DFT results

formula  space group  case  functional  remark  ionization energy [eV]
Ba4FeTaO8(111)  No. 65  terminated by O over 2 Ba, from the bulk band edges  r2SCAN+U  -  3.61
NiSnO3  R3c  (11-20) surface, ending in O over 2 O, from the bulk band edges  HSE  -  8.26
rocksalt CsF(110)  No. 225  terminated by half a plane of CsF over CsF, from the bulk band edges  r²SCAN  -  5.79
KY(SeO3)2(001)  No. 62  terminated by 2 O over Se and Y, from the bulk band edges  r²SCAN  -  6.37
skutterudite IrP3(110)  -  terminated by P over 2 P, from the bulk band edges  r²SCAN  -  4.43
AgCuIn2S4(001)  No. 121  terminated by half a plane of AgCu over 2 S, from the bulk band edges  r²SCAN  -  5.07
C28H24CoN4O10(101)  No. 2  terminated by HO (out of CH2O) over C (out of C2ON), N (out of H2ON), H (out of H3O), C and CH2, from the bulk band edges  HSE  -  5.98
anti-Ruddlesden-Popper Ca4P2O(101)  -  terminated by half a plane of CaO over Ca, from the bulk band edges  HSE  -  3.00
YSc5N6  C2/m  (131) surface, ending in YSc5N6 over YSc5N6, from the bulk band edges  HSE  -  3.96
PrTeCl(111)  No. 129  terminated by Pr over Te, from the bulk band edges  r2SCAN+rVV10  4f levels left out  4.56
BaAg2GeSeS3  P1  (11-1) surface, ending in Ag over 2 S, from the bulk band edges  HSE  -  5.09
BaMoOF4(001)  No. 57  terminated by half a plane of O over F, from the bulk band edges  r2SCAN+U  -  5.86